{"compound": "phosphorus on the Al sublattice at the Σ3 (112)[1-10] symmetric tilt grain boundary in NiAl with the CsCl structure", "system": "2.49 solute atoms/nm²", "method": "r²SCAN", "min. P-Ni interatomic distance, d_min [angstrom]": 2.24, "min. P-Al interatomic distance, d_min [angstrom]": 2.61, "segregation-induced normal expansion of the grain boundary, relative to the undecorated boundary [angstrom]": -0.04}